Calculated properties

- In-substituted GaN in the layered hexagonal phase, kept flat, with In at 8.33% cation-site occupancy, cell and ions relaxed to zero stress, single Ga₄₄In₄N₄₈ SQS cell: HSE06 on r2SCAN+rVV10 geometries (remark: not checked against measurements) highest filled level relative to the wurtzite phase's (aligned at the anions) 0.40 eV, lowest empty level relative to the wurtzite phase's (aligned at the anions) -0.01 eV
- hydroxylated bixbyite In2O3(111), with 3.4 bridging OH per nm², band of the O-H stretch of weakly hydrogen-bonded OH bonded to three In (the higher in wavenumber of 2 such; one mode per cell) at the reacting site after the step O-H* + HfCl4 → O-HfCl3* + HCl, 1.8 nm² cell: rev-vdW-DF2 (remark: not checked against measurements; noisy force constants; the product may have lower forms) infrared intensity (per cell, field normal to the surface) 89 km/mol